Computed values

| Compound | Symmetry | System | Method | Remark | Result |
|---|---|---|---|---|---|
| gaseous Ga(O2CH)2 | - | name: bis(formato)gallium | binary-encounter-Bethe (BEB) theory on Hartree-Fock orbitals with an ωB97M-V threshold | not checked against measurements | peak electron-impact total ionization cross section (TICS) 11.1 Å²; electron kinetic energy at the ionisation cross-section peak (E<sub>peak</sub>) 98 eV |
| interstitial Na in a-C:H (36 at.% H) | - | q = 0, mean over supercells | r2SCAN | the glass is a bond-switching model; charge or spin leaves the guest in some cells | Q<sub>Bader</sub>(Na) at the saddle point of the migration path 0.87 e; net spin moment at the migration saddle point 1 μB; shortest interatomic distance to Na at the migration transition state 1.94 Å; E<sub>strain</sub>(TS) of the amorphous host, migration 0.88 eV |
| SiH2(NEt2)2 adsorbed on β-Si3N4(0001) with 6.0 F and 6.0 NH per nm² | - | coverage 0.67 per nm², intact | ωB97M-V//r2SCAN+rVV10 | not checked against measurements | E<sub>ad</sub> (negative values indicate attraction to the surface) -0.83 eV |
| the aqueous equilibrium [Cu(C3H4N2)(H2O)4]²⁺ + C3H4N2 ⇌ [Cu(C3H4N2)2(H2O)3]²⁺ + H2O | - | ligand, in any protonation state: imidazole | PBE0-D3(BJ)/SMD//B3LYP-D4 with 12 explicit outer waters | the same calculation in ωB97M-V/SMD missed its lab check; the method's mean absolute error on like measurements is 2.2 log units | log stability constant (log₁₀ K) at 25 °C 3.9 |
| a-SiN:H ([H] = 20 at.%, cell composition Si<sub>44</sub>N<sub>62</sub>H<sub>26</sub>) | - | one NO molecule, lowest-energy interstitial site of one cell, centre 2.05 Å from the nearest pristine host atom, shortest contact with the host N···H 2.15 Å, static configuration | r2SCAN+rVV10 | the glass is a bond-switching model; the search can miss sites where the gas takes an electron or reacts | atoms-in-molecules (AIM) net molecular charge -0.16 e; proportion of the isolated molecule's spin that remains localised on it 0.96; intramolecular bond distance 1.178 Å; maximum displacement magnitude among the glass matrix atoms 0.45 Å; host strain energy 0.11 eV |
| tetragonal (P42/nmc) ZrO2 with Y on 6.25% of the cation sites and compensating vacancies on 1.56% of the O sites | - | stress-free, one quasi-random Zr30Y2O63 cell | r2SCAN+rVV10 | - | ECN of Y 7.7; average bond length l<sub>av</sub> of Y 2.314 Å; ECN of Zr 6.8; average bond length l<sub>av</sub> of Zr 2.159 Å; ECN of O 3.4; average bond length l<sub>av</sub> of O 2.167 Å |
| vacuum-separated HfO<sub>2</sub> (100) slab containing 6 cation layers and constructed from the monoclinic structure (space group P21/c) | - | 27 Å² surface cell, each side modified by 1 × (−3 O, +2 N) | r2SCAN+rVV10 | not checked against measurements | effective coordination number (ECoN) of cation layer 1 from the higher-vacuum-level surface 4.7; effective coordination number (ECoN) of cation layer 2 from the higher-vacuum-level surface 6.5; effective coordination number (ECoN) of cation layer 3 from the higher-vacuum-level surface 6.8; effective coordination number (ECoN) of cation layer 4 from the higher-vacuum-level surface 6.8; effective coordination number (ECoN) of cation layer 5 from the higher-vacuum-level surface 6.6; effective coordination number (ECoN) of cation layer 6 from the higher-vacuum-level surface 4.6 |
| elementary step CH<sub>3</sub>NCH* + O* → CH<sub>3</sub>NC* + OH* on Mo(321) | - | - | rev-vdW-DF2 | this method missed its lab check | activation energy relative to the separately adsorbed reactants 1.35 eV |
| non-crystalline In–Ga–Zn oxide with [In]:[Ga]:[Zn] = 5:1:3 | - | In atom (bonded to 5 O and 1 H; to 6 O without the defect; 2.22 Å from the defect) at an O vacancy holding one H (charge +1; as H on metal; the missing O was bonded to 3 In and 1 Ga; nearest metals Ga at 1.8 Å, In at 2.2 Å, In at 2.3 Å, In at 2.3 Å and In at 3.4 Å) | LAK on r2SCAN geometries | such values missed their lab check, which had only other elements; a learned potential made the glass | ¹¹⁵In quadrupole coupling C_Q (eQV_zz/h) 259 MHz |
| Co(iPr-dad) adsorbed on Si-terminated CoSi2(111) | - | iPr-dad: 1,4-diisopropyl-1,4-diazabutadiene | rev-vdW-DF2 | - | d<sub>min</sub>(Co–Si), adsorbate Co to surface Si 2.28 Å; shortest Co-Co bond length at the adsorbate/surface interface 2.55 Å; d<sub>min</sub>(N–Si), adsorbate N to surface Si 1.86 Å; maximum C-C bond length within the adsorbate 1.53 Å; intra-adsorbate Co–N bond length 2.05 Å; longest C–N bond in the adsorbed species 1.51 Å |
| gas-phase reaction Ta(iPr)F4 → TaHF4 + propene | - | - | transition-state theory on PBE0-D3(BJ) | not checked against measurements | log10 of the high-pressure-limit unimolecular rate constant k∞ in s⁻¹ at 200 °C -3.3; log10 of the high-pressure-limit unimolecular rate constant k∞ in s⁻¹ at 300 °C -0.5; log10 of the high-pressure-limit unimolecular rate constant k∞ in s⁻¹ at 400 °C 1.4 |
| amorphous In-Ga oxide (In:Ga = 1:1) | - | In atom (with a share of the trapped electrons; neighbours O at 2.10, 2.20, 2.23 and 2.45 Å; nearest metal In at 2.93 Å; 1.74 Å from the defect) at an O vacancy holding one H (charge -1; as H on metal; the missing O was bonded to 3 In; nearest metals In at 1.7 Å, In at 1.9 Å, In at 2.4 Å, Ga at 3.4 Å and In at 3.4 Å) | r2SCAN | such values missed their lab check, which had only other elements; a learned potential made the glass; metals trap two of the electrons, and in HSE06 such forms are almost never as stable as charge +1 | ¹¹⁵In quadrupole coupling C_Q (eQV_zz/h) 299 MHz; electric field gradient asymmetry parameter 0.13 |
| anatase (TiO<sub>2</sub>) | - | H interstitial defect, charge +1, Cs symmetry, atom: the defect's H, with 1 O as neighbours | r2SCAN | - | highest single-atom vibrational wavenumber with all other atoms frozen 3471 cm^-1; Einstein wavenumber along the intermediate principal axis (all other atoms fixed) 895 cm^-1; ν̃_E (softest axis, all other atoms fixed) 737 cm^-1 |
| gaseous NH2Br | - | name: bromoamine | r2SCAN-D4//ωB97X-D3(BJ) | this method's mean absolute error is over its lab check's limit | vertical ionization potential 9.80 eV |
| amorphous indium gallium oxide with an atomic In:Ga ratio of 1:5 | - | Ga atom (with a share of the trapped electrons; neighbours O at 1.81, 1.88 and 1.89 Å; nearest metal In at 2.58 Å; 2.74 Å from the defect) at interstitial H (charge -1; as a hydroxyl; nearest metals Ga at 2.6 Å, Ga at 2.6 Å, Ga at 2.7 Å, Ga at 2.8 Å and Ga at 2.8 Å) | LAK on r2SCAN geometries | such values missed their lab check; a learned potential made the glass; metals trap two of the electrons, and in HSE06 such forms are almost never as stable as charge +1; includes a lasting rearrangement of the glass | ⁷¹Ga quadrupolar coupling constant C_Q -21.6 MHz; electric field gradient asymmetry parameter 0.72 |
| Ga-doped SiGe (F-43m, 3.7×10²⁰ cm⁻³, 1.56% of Si sites substituted) | - | ordered alloy supercell, periodic charge-neutral doping, pristine r2SCAN lattice constants, SOC not included | TASK on r2SCAN geometries | not checked against measurements | doped-to-undoped band velocity ratio at the Fermi surface, corrected for supercell band folding 0.98; spectral weight retained by the unfolded band at E<sub>F</sub> 94 %; Ga character of the band at the Fermi surface 2.6 %; host band weight on the substitution site before doping (at the Fermi surface) 0.6 % |
| gas-phase dissociative ionization e⁻ + Se2 → Se⁺ + Se + 2 e⁻ | - | parent molecule: diselenium | B2GP-PLYP-D3(BJ)//ωB97X-D3(BJ) | not checked against measurements | 0 K thermochemical limit for the reaction 12.96 eV |
| the gas-phase reaction Mo(CO)5 + B(OH)(OSiH3)2 → MoH(OB(OSiH3)2)(CO)5 | - | second reactant: a molecular model of boron's hydroxyl; surface modeled: silica | ωB97X-D3(BJ) | - | Hirshfeld charge of Mo in the first reactant 0.27 e; length of the reacting H–O bond in the second reactant 0.96 Å; Mayer bond index for the H-O bond that reacts in the second reactant 0.91 |
| AlMeCl2 adsorbed on Ru(0001), with a quarter layer of O in hcp hollows (2×2) | - | coverage 0.99 per nm², intact | r2SCAN+rVV10 | - | deformation energy of the surface 0.36 eV; adsorbate contribution to the deformation energy 0.84 eV; E<sub>int</sub> between the deformed adsorbate and surface -3.69 eV; ΔE<sub>c</sub>,nl on adsorption (nonlocal dispersion term) -0.53 eV |
| a-SiOCN containing 11 at.% H (Si<sub>40</sub>O<sub>40</sub>N<sub>18</sub>C<sub>10</sub>H<sub>14</sub> cell) | - | one triplet O2 molecule, bottleneck in one amorphous cell, ringed by 7 Si, 2 N and 5 O atoms, centred 1.73 Å from the closest atom of the unperturbed matrix, shortest contact d(O–O) = 2.37 Å | transition-state theory on r2SCAN+rVV10 | not checked against measurements; the glass is a bond-switching model; the search can miss sites where the gas takes an electron or reacts; uncertain by an order of magnitude or more; a real film may be far more permeable | log10 of that cell's dilute-gas permeability in mol/(m s Pa) at 25 °C -43.0; log10 of that cell's dilute-gas permeability in mol/(m s Pa) at 200 °C -32.9; log10 of that cell's dilute-gas permeability in mol/(m s Pa) at 400 °C -27.8 |
| gaseous ethylene glycol | - | C atom (bonded to 2 H, O and C; one of 2 alike), gas phase, single molecule | r2SCAN+rVV10 | - | smallest bond length d(C–H) 1.09 Å; maximum C–H bond length 1.10 Å; bond length d(C-O) 1.42 Å; C–C bond length 1.51 Å |
| isolated Mo adatom on Ta(110) with 25% Cu in the top layer | - | - | PBEsol | the same calculation in r2SCAN+rVV10 missed its lab check on metal adatoms; the added element's arrangement is assumed | adsorption energy referenced to the isolated gas-phase atom (negative if bound) -5.712 eV |
| wurtzite AlN with Sc on 41.7% of the cation sites | - | (0001) film at 0% biaxial strain, one quasi-random Al28Sc20N48 cell | LDA | the same calculation in r2SCAN+rVV10 missed its lab check; functionals disagree widely | electromechanical coupling factor kt² 39.7 % |
| amorphous SiBCN with 8% H (modelled as Si28B24N54C8H10) | - | reaction B-C + NH3 → B-NH2 + H-C of one molecule with one B-C bond, at one 1.57 Å bond picked as typical, with the attacked B bonded to 2 N and 1 C, and the leaving C to 2 B and 2 Si at angles of 108°, 113° and 114° to the bond | PBE0-D3(BJ) on r2SCAN+rVV10 geometries | the glass is a bond-switching model; this glass's gap and easiest reactions may be those of defects | calculated HOMO–LUMO gap at Γ of the initial molecule-free cell 3.82 eV; calculated reactant-state energy gap of the cell at the Gamma point (molecule alongside) 4.50 eV; calculated supercell bandgap at the Γ point in the transition state 4.21 eV; calculated HOMO–LUMO gap of the product cell at Γ 4.42 eV |
| h-BN-like ZnO with 16.7% Mg substitution on the cation sublattice, layers constrained to be planar | - | lattice-matched in plane to wurtzite (0001), biaxially strained by +3%, one SQS supercell (Zn<sub>40</sub>Mg<sub>8</sub>O<sub>48</sub>) | r2SCAN+rVV10 | - | Bader charge of Zn (average) 1.30 e; Bader charge of Mg (average) 1.74 e; Bader charge of O (average) -1.38 e |
| surface decomposition of WOCl<sub>4</sub>* to WCl<sub>4</sub>* + O* on the Si termination of tetragonal-phase WSi<sub>2</sub>(112) | - | - | optB88-vdW//rev-vdW-DF2 | the same calculation in rev-vdW-DF2 missed its lab check; the surface itself rearranges; a lower path, on which other bonds change too, may exist; a reactant or product has no intact minimum | transition-state energy relative to the adsorbed reactant 1.13 eV; E<sub>TS</sub> relative to the gas-phase reactant -1.28 eV |
| loss of one H atom from adsorbed CH<sub>2</sub>CH to the Ir(111) surface, leaving C<sub>2</sub>H<sub>2</sub>* and H* | - | - | harmonic transition-state theory on optB88-vdW//rev-vdW-DF2 | the same calculation in rev-vdW-DF2 missed its lab check on barriers | log10 of the rate constant of the forward reaction in s⁻¹ at 200 °C 9.5; log10 of the rate constant of the forward reaction in s⁻¹ at 300 °C 10.2; log10 of the rate constant of the forward reaction in s⁻¹ at 400 °C 10.6; log10 of the backward rate constant in site⁻¹ s⁻¹ at 300 °C and unit coverages 6.6 |
| splitting of CHCHCHCCH* into CHCHCCH* and CH* on the (010) face of NiSi terminated by nickel and silicon (b the shortest axis, c the longest) | - | - | RPBE//rev-vdW-DF2 | - | transition-state energy relative to the adsorbed reactant 1.50 eV |
| gas-phase dissociative electron attachment e⁻ + SiH3(CH2tBu) → SiH3⁻ + CH2tBu | - | - | r2SCAN-D4//ωB97X-D3(BJ) | not checked against measurements | 0 K thermochemical limit for the reaction 2.01 eV |
| tetragonal IrO<sub>2</sub> | P4<sub>2</sub>/mnm | (110) surface orientation, in-plane transport direction orthogonal to [001], no grain boundaries, purely diffuse surface scattering | r2SCAN + a Boltzmann size-effect model | not checked against measurements; its bulk resistivity comes from a calculation that missed its lab check | square-wire resistivity at 295 K and 5 nm linewidth 23.1 μΩ cm; square-wire resistivity at 295 K and 10 nm linewidth 15.0 μΩ cm; square-wire resistivity at 295 K and 20 nm linewidth 10.9 μΩ cm |
| amorphous gallium zinc oxide with an atomic Ga:Zn ratio of 5:1 | - | O atom (bonded to 3 Ga and 1 Zn; 2.59 Å from the defect) at an O vacancy holding one H (charge -1; as H on metal; the missing O was bonded to 3 Ga; nearest metals Ga at 1.5 Å, Ga at 1.7 Å, Ga at 2.1 Å, Ga at 3.2 Å and Ga at 3.4 Å) | r2SCAN | such values missed their lab check; a learned potential made the glass; metals trap two of the electrons, and in HSE06 such forms are almost never as stable as charge +1 | C_Q(¹⁷O) 1.38 MHz; electric field gradient asymmetry parameter 0.63 |
| cubic TiN | Fm-3m | compression ∥ [100], all other σ<sub>ij</sub> = 0 | RPBE | - | true compressive stress at 12% compression 120.1 GPa |